Simulation summary

formula & space group & case & functional & remark & maximum zone-center phonon frequency (no LO-TO splitting) [cm⁻¹] \\
\hline
SnGe2S3 & No. 71 & - & WC & without LO-TO splitting & 225 \\
ordered In0.5Ga0.5Sb & No. 156 & -3% [11-20] uniaxial strain, lateral dimensions fixed & PET-OMAD-S (machine-learned potential) & without LO-TO splitting & 207 \\